Simulation summary

According to r2SCAN+rVV10, a CoAl(001)/PbZr$_{0.5}$Ti$_{0.5}$O$_3$(001)/CoAl(001) capacitor (P4mm film, Co-terminated electrodes) under short-circuit boundary conditions (16 cation planes thick, ending in (Zr,Ti)O2 below and PbO above, ordered alloy, CsCl-type CoAl strained to fit the film, abrupt single-domain model, polarized away from the top interface, planes counted from the interface that the polarization points away from) (remark: not checked against measurements) has an out-of-plane polar cation-anion offset in cation plane 13 of 0.41 Å, an out-of-plane polar cation-anion offset in cation plane 14 of 0.31 Å, an out-of-plane polar cation-anion offset in cation plane 15 of 0.41 Å and an out-of-plane polar cation-anion offset in cation plane 16 of 0.27 Å.